Compound	Case	Method	Remark	Result
wurtzite Al0.75Sc0.25N with Zn on 8.33% of the cation sites and Ti on 8.33% of the cation sites	stress-free, one quasi-random Al28Sc12Ti4Zn4N48 cell, single domain	LDA	not checked against measurements	e33 2.77 C m⁻²; e31 -0.74 C m⁻²; e15 -0.26 C m⁻²; e31,eff of a substrate-clamped thin film -2.73 C m⁻²
polar orthorhombic (Pca21) ZrO2 with Sr on 6.25% of the cation sites and compensating vacancies on 3.12% of the O sites	stress-free, one quasi-random Zr30Sr2O62 cell, single domain, axis 1 the long one and 3 along the polarization as counted from fluorite	r2SCAN+rVV10	not checked against measurements	e33 -1.59 C m⁻²; e31 -1.23 C m⁻²; e32 -2.11 C m⁻²; e15 -0.29 C m⁻²; e24 0.57 C m⁻²
polar orthorhombic (Pca21) HfO2 with Ba on 3.12% of the cation sites and compensating vacancies on 1.56% of the O sites	(111) film at -3% biaxial strain, one quasi-random Hf31BaO63 cell, single domain, axis 1 the long one and 3 along the polarization as counted from fluorite	r2SCAN+rVV10	not checked against measurements	e33 -2.32 C m⁻²; e31 -1.21 C m⁻²; e32 -1.95 C m⁻²; e15 -0.12 C m⁻²; e24 0.66 C m⁻²
wurtzite AlN alloyed with Ga and La at 12.5% and 12.5% of the cation sites, respectively	stress-free, one quasi-random Al36Ga6La6N48 cell, single domain	r2SCAN+rVV10	not checked against measurements	e33 1.48 C m⁻²; e31 -0.52 C m⁻²; e15 -0.55 C m⁻²; e31,eff of a substrate-clamped thin film -1.03 C m⁻²
wurtzite-structure AlN with 6.25% anion-site occupancy by oxygen and 2.08% charge-compensating metal-site vacancies	(0001) film at +1% biaxial strain, Al47N45O3 cell, single domain	PBEsol	not checked against measurements	e33 1.76 C m⁻²; e31 -0.65 C m⁻²; e15 -0.28 C m⁻²; e31,eff of a substrate-clamped thin film -1.25 C m⁻²
polar orthorhombic (Pca21) Hf0.5Zr0.5O2 with S on 3.12% of the anion sites	stress-free, one quasi-random Hf16Zr16O62S2 cell, single domain, axis 1 the long one and 3 along the polarization as counted from fluorite	PBEsol	not checked against measurements	e33 -1.46 C m⁻²; e31 -1.33 C m⁻²; e32 -1.57 C m⁻²; e15 -0.21 C m⁻²; e24 0.73 C m⁻²
wurtzite GaN alloyed with Ca and Zr at 25% and 25% of the cation sites, respectively	stress-free, one quasi-random Ga24Ca12Zr12N48 cell, single domain	HSE06	not checked against measurements	e33 2.01 C m⁻²; e31 -0.49 C m⁻²; e15 -0.23 C m⁻²; e31,eff of a substrate-clamped thin film -1.87 C m⁻²
wurtzite Al0.75Sc0.25N with Si on 6.25% of the cation sites and compensating vacancies on 2.08% of the cation sites	(0001) film at 0% biaxial strain, one quasi-random Al32Sc12Si3N48 cell, single domain	r2SCAN+rVV10	not checked against measurements	e33 2.23 C m⁻²; e31 -0.59 C m⁻²; e15 -0.28 C m⁻²; e31,eff of a substrate-clamped thin film -1.69 C m⁻²
Hf-substituted wurtzite AlN (cation-site fraction 6.25%) with compensating cation vacancies (cation-site fraction 2.08%)	(0001) film at -3% biaxial strain, one quasi-random Al44Hf3N48 cell, single domain	r2SCAN+rVV10	not checked against measurements	e33 1.10 C m⁻²; e31 -0.73 C m⁻²; e15 -0.56 C m⁻²; e31,eff of a substrate-clamped thin film -1.03 C m⁻²
Zr-substituted wurtzite Zn0.67Mg0.33O (cation-site fraction 2.08%) with compensating cation vacancies (cation-site fraction 2.08%)	stress-free, one quasi-random Zn30Mg16ZrO48 cell, single domain	LDA	not checked against measurements	e33 1.86 C m⁻²; e31 -0.61 C m⁻²; e15 -0.43 C m⁻²; e31,eff of a substrate-clamped thin film -1.99 C m⁻²
Ce-doped polar orthorhombic ZrO2 (Pca2₁) with Ce on 12.5% of cation sites	(001) film at +2% biaxial strain, one quasi-random Zr28Ce4O64 cell, single domain, axis 1 the long one and 3 along the polarization as counted from fluorite	r2SCAN	not checked against measurements	e33 -2.36 C m⁻²; e31 -3.52 C m⁻²; e32 -2.26 C m⁻²; e15 -0.56 C m⁻²; e24 0.51 C m⁻²
Y-substituted wurtzite Al0.75Sc0.25N (8.33% cation-site substitution)	(0001) film at -1% biaxial strain, one quasi-random Al32Sc12Y4N48 cell, single domain	r2SCAN	not checked against measurements	e33 2.05 C m⁻²; e31 -0.74 C m⁻²; e15 -0.37 C m⁻²; e31,eff of a substrate-clamped thin film -1.81 C m⁻²
o-HfO2 (Pca21) with 12.5 cation % Al filled layer by layer into adjacent cation planes stacked along [001] and compensating vacancies at 3.12% of the O positions	stress-free, Hf28Al4O62 cell, single domain, axis 1 the long one and 3 along the polarization as counted from fluorite	LDA	not checked against measurements	e33 -1.09 C m⁻²; e31 -1.40 C m⁻²; e32 -1.17 C m⁻²; e15 -0.21 C m⁻²; e24 0.87 C m⁻²
polar orthorhombic (Pca21) Hf0.5Zr0.5O2 with Gd on 6.25% of the cation sites and compensating vacancies on 1.56% of the O sites	(001) film at +1% biaxial strain, one quasi-random Hf15Zr15Gd2O63 cell, single domain, axis 1 the long one and 3 along the polarization as counted from fluorite	PBEsol	not checked against measurements	e33 -1.66 C m⁻²; e31 -1.83 C m⁻²; e32 -1.62 C m⁻²; e15 -0.34 C m⁻²; e24 0.61 C m⁻²
wurtzite GaN alloyed with Zn and Ti at 8.33% and 8.33% of the cation sites, respectively	(0001) film at -2% biaxial strain, one quasi-random Ga40Zn4Ti4N48 cell, single domain	LDA	not checked against measurements	e33 0.64 C m⁻²; e31 -0.65 C m⁻²; e15 -0.37 C m⁻²; e31,eff of a substrate-clamped thin film -0.84 C m⁻²
Be-substituted wurtzite Zn0.67Mg0.33O (8.33% cation-site substitution)	stress-free, one quasi-random Zn28Mg16Be4O48 cell, single domain	r2SCAN+rVV10	not checked against measurements	e33 1.48 C m⁻²; e31 -0.64 C m⁻²; e15 -0.45 C m⁻²; e31,eff of a substrate-clamped thin film -1.44 C m⁻²
HfO2:(In,Ta) in the polar Pca2₁ phase, on 6.25% and 6.25% of cation sites respectively	stress-free, one quasi-random Hf28In2Ta2O64 cell, single domain, axis 1 the long one and 3 along the polarization as counted from fluorite	HSE06	not checked against measurements	e33 -1.37 C m⁻²; e31 -2.23 C m⁻²; e32 -1.44 C m⁻²; e15 -0.35 C m⁻²; e24 0.53 C m⁻²
In-substituted wurtzite AlN (16.7% cation-site substitution)	(0001) film at +2% biaxial strain, one quasi-random Al40In8N48 cell, single domain	PBEsol	not checked against measurements	e33 1.78 C m⁻²; e31 -0.51 C m⁻²; e15 -0.25 C m⁻²; e31,eff of a substrate-clamped thin film -1.13 C m⁻²
Gd-substituted wurtzite AlN (16.7% cation-site substitution)	(0001) film at +1% biaxial strain, one quasi-random Al40Gd8N48 cell, single domain	PBEsol	not checked against measurements	e33 1.92 C m⁻²; e31 -0.68 C m⁻²; e15 -0.34 C m⁻²; e31,eff of a substrate-clamped thin film -1.51 C m⁻²
polar orthorhombic (Pca21) Hf0.5Zr0.5O2 with Al on 6.25% of the cation sites and compensating vacancies on 1.56% of the O sites	(111) film at 0% biaxial strain, one quasi-random Hf15Zr15Al2O63 cell, single domain, axis 1 the long one and 3 along the polarization as counted from fluorite	r2SCAN	not checked against measurements	e33 -1.21 C m⁻²; e31 -1.83 C m⁻²; e32 -1.58 C m⁻²; e15 -0.29 C m⁻²; e24 0.94 C m⁻²
polar orthorhombic (Pca21) HfO2 with Ce on 6.25% of the cation sites	(001) film at -2% biaxial strain, one quasi-random Hf30Ce2O64 cell, single domain, axis 1 the long one and 3 along the polarization as counted from fluorite	r2SCAN+rVV10	not checked against measurements	e33 -0.91 C m⁻²; e31 -0.88 C m⁻²; e32 -1.47 C m⁻²; e15 0.00 C m⁻²; e24 0.78 C m⁻²
wurtzite ZnO alloyed with Li and Ga at 8.33% and 8.33% of the cation sites, respectively	stress-free, one quasi-random Zn40Li4Ga4O48 cell, single domain	r2SCAN+rVV10	not checked against measurements	e33 1.32 C m⁻²; e31 -0.68 C m⁻²; e15 -0.51 C m⁻²; e31,eff of a substrate-clamped thin film -1.38 C m⁻²
polar Pca2₁ HfO2 with cation-site La and anion-site F fractions of 6.25% and 3.12% respectively	stress-free, one quasi-random Hf30La2O62F2 cell, single domain, axis 1 the long one and 3 along the polarization as counted from fluorite	HSE06	not checked against measurements	e33 -1.35 C m⁻²; e31 -2.05 C m⁻²; e32 -1.32 C m⁻²; e15 -0.36 C m⁻²; e24 0.56 C m⁻²
wurtzite AlN alloyed with Mg and Hf at 8.33% and 8.33% of the cation sites, respectively	(0001) film at 0% biaxial strain, one quasi-random Al40Mg4Hf4N48 cell, single domain	LDA	not checked against measurements	e33 2.08 C m⁻²; e31 -0.73 C m⁻²; e15 -0.35 C m⁻²; e31,eff of a substrate-clamped thin film -1.60 C m⁻²
wurtzite AlN with Zn on 4.17% of the cation sites and O on 4.17% of the anion sites	stress-free, one quasi-random Al46Zn2N46O2 cell, single domain	PBEsol	not checked against measurements	e33 1.56 C m⁻²; e31 -0.60 C m⁻²; e15 -0.34 C m⁻²; e31,eff of a substrate-clamped thin film -1.08 C m⁻²
polar orthorhombic (Pca21) Hf0.5Zr0.5O2 with In on 12.5% of the cation sites and Nb on 12.5% of the cation sites	stress-free, one quasi-random Hf12Zr12In4Nb4O64 cell, single domain, axis 1 the long one and 3 along the polarization as counted from fluorite	r2SCAN+rVV10	not checked against measurements	e33 -1.75 C m⁻²; e31 -2.55 C m⁻²; e32 -1.88 C m⁻²; e15 -0.38 C m⁻²; e24 0.69 C m⁻²
wurtzite GaN with Zn on 33.3% of the cation sites and Ta on 16.7% of the cation sites	stress-free, one quasi-random Ga24Zn16Ta8N48 cell, single domain	HSE06	not checked against measurements	e33 1.21 C m⁻²; e31 -0.36 C m⁻²; e15 -0.15 C m⁻²; e31,eff of a substrate-clamped thin film -0.85 C m⁻²
wurtzite Al0.75Sc0.25N with Mg on 12.5% of the cation sites and compensating vacancies on 4.17% of the N sites	stress-free, one quasi-random Al30Sc12Mg6N46 cell, single domain	HSE06	not checked against measurements	e33 2.54 C m⁻²; e31 -0.63 C m⁻²; e15 -0.22 C m⁻²; e31,eff of a substrate-clamped thin film -2.21 C m⁻²
Be-substituted wurtzite ZnO (25% cation-site substitution)	(0001) film at 0% biaxial strain, one quasi-random Zn36Be12O48 cell, single domain	LDA	not checked against measurements	e33 1.16 C m⁻²; e31 -0.62 C m⁻²; e15 -0.46 C m⁻²; e31,eff of a substrate-clamped thin film -1.14 C m⁻²
polar orthorhombic (Pca21) ZrO2 with Y on 6.25% of the cation sites, Sc on 6.25% of the cation sites and compensating vacancies on 3.12% of the O sites	stress-free, one quasi-random Zr28Y2Sc2O62 cell, single domain, axis 1 the long one and 3 along the polarization as counted from fluorite	r2SCAN+rVV10	not checked against measurements; a more distorted form of the stress-free polar phase is lower	e33 -1.06 C m⁻²; e31 -0.33 C m⁻²; e32 -1.62 C m⁻²; e15 0.02 C m⁻²; e24 0.77 C m⁻²
ZrO2:(Gd,Ta) in the polar Pca2₁ phase, on 6.25% and 6.25% of cation sites respectively	stress-free, one quasi-random Zr28Gd2Ta2O64 cell, single domain, axis 1 the long one and 3 along the polarization as counted from fluorite	PBEsol	not checked against measurements	e33 -1.62 C m⁻²; e31 -1.66 C m⁻²; e32 -1.77 C m⁻²; e15 -0.25 C m⁻²; e24 0.82 C m⁻²
Hf0.5Zr0.5O2 in the polar orthorhombic Pca2_1 structure with La replacing 3.12% and Ga replacing 3.12% of the cations, charge-balanced by vacancies on 1.56% of the O sites	stress-free, one quasi-random Hf15Zr15LaGaO63 cell, single domain, axis 1 the long one and 3 along the polarization as counted from fluorite	PBEsol	not checked against measurements	e33 -1.57 C m⁻²; e31 -1.40 C m⁻²; e32 -1.66 C m⁻²; e15 -0.18 C m⁻²; e24 0.58 C m⁻²